compound & symmetry & theory & bulk modulus [GPa] \\
\hline
monoclinic AsSe5Zr4 & #12 & DFT-r2SCAN & 65 \\